Relaxed structures from a DFT study of the recoil ejection of Mo from the surface of bare Mo(100)

They can include metastable forms, forms that only their symmetry keeps from distorting, and reference structures, such as a clean host or a free molecule. Many lattices were held, and may come from another functional. Learned potentials proposed many of the starting structures, and made any amorphous part.

A slab (56 Mo atoms), relaxed in r2SCAN with the first 16 atoms held:
56
Lattice="8.8926 0 0 0 8.8926 0 0 0 23.3" pbc="T T F"
Mo 2.223 0 2
Mo 6.67 0 2
Mo 0 2.223 2
Mo 4.446 2.223 2
Mo 2.223 4.446 2
Mo 6.67 4.446 2
Mo 0 6.67 2
Mo 4.446 6.67 2
Mo 0 0 3.572
Mo 4.446 0 3.572
Mo 2.223 2.223 3.572
Mo 6.67 2.223 3.572
Mo 0 4.446 3.572
Mo 4.446 4.446 3.572
Mo 2.223 6.67 3.572
Mo 6.67 6.67 3.572
Mo 2.217 0 5.119
Mo 6.664 0 5.118
Mo 0.006 2.223 5.119
Mo 4.452 2.223 5.119
Mo 2.217 4.446 5.119
Mo 6.664 4.446 5.118
Mo 0.006 6.669 5.118
Mo 4.452 6.669 5.118
Mo -0.001 0 6.709
Mo 4.446 0 6.709
Mo 2.224 2.223 6.709
Mo 6.67 2.223 6.709
Mo -0.001 4.446 6.709
Mo 4.446 4.446 6.709
Mo 2.224 6.67 6.709
Mo 6.67 6.669 6.709
Mo 2.225 0 8.265
Mo 6.671 0 8.265
Mo 4.445 2.223 8.265
Mo 8.891 2.223 8.266
Mo 2.225 4.446 8.265
Mo 6.671 4.446 8.265
Mo 4.445 6.669 8.265
Mo 8.891 6.67 8.265
Mo 4.434 0 9.857
Mo 8.881 0 9.857
Mo 2.235 2.223 9.857
Mo 6.682 2.223 9.857
Mo 4.434 4.446 9.857
Mo 8.88 4.446 9.857
Mo 2.235 6.67 9.857
Mo 6.682 6.669 9.857
Mo 1.962 0 11.29
Mo 6.409 -0.001 11.289
Mo 0.261 2.224 11.29
Mo 4.707 2.224 11.289
Mo 1.962 4.446 11.29
Mo 6.409 4.446 11.289
Mo 0.261 6.67 11.29
Mo 4.707 6.669 11.289
